Calculated properties

According to HSE12, a neutral calcium vacancy (V_Ca) (site 2 of 2) in Ca₂SnGeTe₄ in P2/m (32-site supercell) has a calculated maximum bandgap in the neighbourhood of the Fermi energy of 1.494 eV. At the DFT (r2SCAN) level, Bi substituting for Sn (site 3 of 5) in SiSn in C2 (1 in 15) shows a cell length a of 6.026 Å, a b-axis lattice constant of 30.20 Å, a c lattice constant of 4.253 Å, a mean dopant-site bond length (CN = 4) of 2.811 Å and a relative change in volume per atom of 0.985 %. According to hybrid DFT (HSE06), a neutral platinum vacancy (V_Pt) in ScPtPd₂ in P4/mmm (32-atom supercell, elemental reference states) (remark: doubtful: it includes the strain energy of another functional's geometry) has an E_form of 2.20 eV. According to MS-B86bl, MoFe4 in I4/m (remark: doubtful: it includes the strain energy of another functional's geometry) has a formation energy from the elements of 0.02 eV per atom. According to rVV10, sulfur incorporated on the selenium sublattice (S_Se) (6-fold site) in Sb₁₀Se₃ in R3̄m (1 in every 12 substituted) has a ΔE_sub of -0.12 eV. At the DFT-PBEsol level, HfCoSi(001) surface in Pnma (7.0 Å slab) shows a calculated Eg of 0.00 eV. At the hybrid DFT (HSE06) level, a neutral copper vacancy (V_Cu) (site 4 of 5) in PtCu₅ in Cm (Cu-rich case, periodic cell with 36 atoms) (remark: doubtful: it includes the strain energy of another functional's geometry) shows an E_form of 1.13 eV. At the MS-B86bl level, TaGe(001) surface in P2₁3 (12.7 Å slab) (remark: doubtful: it includes the strain energy of another functional's geometry) shows a surface energy of 2.03 J/m2.